Simulation summary

## CrRuRh$_{2}$ in Pmm2
DFT (r2SCAN) results
Cr 3d partial density of states at the Fermi level per eV per Cr atom: 0.69
Ru 4d partial density of states at the Fermi level per eV per Ru atom: 1.02
Rh 4d partial density of states at the Fermi level per eV per Rh atom: 0.65

## La$_{3}$NbO$_{7}$ in C222$_{1}$
r2SCAN shifted to the HSE06 gap results
photon energy hν at the 1 per micron onset of direct absorption: 4.84 eV
computed absorption threshold measured from the band-gap energy: 0.34 eV
photon energy hν at the 10 per micron onset of direct absorption: 5.01 eV
absorption coefficient at 589 nm from direct transitions: 0.00 per μm
ideal solar cell efficiency for a 0.5 μm thick absorber with direct absorption only: 0.0 %

## Ca$_{5}$Pt$_{2}$Ge in I4/mcm
DFT (r2SCAN) results
⟨q$_{Bader}$⟩(Ca): 1.30 e
⟨q$_{Bader}$⟩(Pt): -1.99 e
⟨q$_{Bader}$⟩(Ge): -2.52 e

## Tl$_{3}$Cd$_{2}$Cl$_{7}$ in Pbam
r2SCAN+rVV10 results
computed smallest valence-to-conduction band separation at the same k-point: 2.95 eV
computed E$_{g}$ (with SOC): 2.78 eV

## LaNbSn in P4/nmm
DFT (r2SCAN) results
⟨q$_{Bader}$⟩(La): 1.18 e
⟨q$_{Bader}$⟩(Nb): 0.36 e
⟨q$_{Bader}$⟩(Sn): -1.54 e

## Y$_{2}$Ni$_{3}$AlGe$_{4}$ in P$\bar{4}$m2
DFT (r2SCAN) results
remark: metallic, and in good metals electrons carry most of the heat
bulk-to-shear modulus ratio: 2.33
longitudinal wave speed c$_{L}$: 5.30 km s⁻¹
transverse speed of sound: 2.77 km s⁻¹
mean acoustic wave velocity: 3.10 km s⁻¹
Debye temperature: 364 K
κ$_{min}$: 0.94 W m⁻¹ K⁻¹

## SrZrSiO$_{5}$ in C2/c
r2SCAN shifted to the HSE06 gap results
refractive index n for 589 nm light polarised nearly normal to the b–c plane: 1.78
refractive index along the b axis at 589 nm: 1.82
refractive index n for 589 nm light polarised at 6° to the c axis: 1.87

## KCuZrSe3 in Cmcm
DFT (r2SCAN) results
⟨q$_{Bader}$⟩(K): 0.83 e
⟨q$_{Bader}$⟩(Cu): 0.33 e
⟨q$_{Bader}$⟩(Zr): 2.04 e
⟨q$_{Bader}$⟩(Se): -1.07 e

## BaAg$_{2}$BiSb in P4/nmm
r2SCAN+rVV10 results
Ba-site V$_{zz}$: 3.33 ×10²¹ V/m²
EFG asymmetry parameter η at the Ba site: 0.00
unsigned quadrupole coupling constant (QCC) of Ba: 19.0 MHz
highest NQR transition frequency for Ba: 9.51 MHz
Bi-site V$_{zz}$: -61.1 ×10²¹ V/m²
EFG asymmetry parameter η at the Bi site: 0.00

## Pd$_{6}$Au$_{3}$In in P2$_{1}$/m
DFT (r2SCAN) results
Pd 4d partial density of states at the Fermi level per eV per Pd atom: 0.55
Au 5d partial density of states at the Fermi level per eV per Au atom: 0.18
In 5s partial density of states at the Fermi level per eV per In atom: 0.12
In 5p partial density of states at the Fermi level per eV per In atom: 0.23

## Cs2PbCo3F12 in P-1
r2SCAN+U results
hole effective density of states (Nv) at 300 K: 4e+20 cm^-3
splitting between the top valence band and the next same-spin band: 0.05 eV
energy spacing ΔE between the α- and β-spin valence-band tops: 0.68 eV

## CdMn$_{5}$Cl$_{12}$ in C2/m
r2SCAN+U+rVV10 results
effective mass of electrons: 2.00 m_0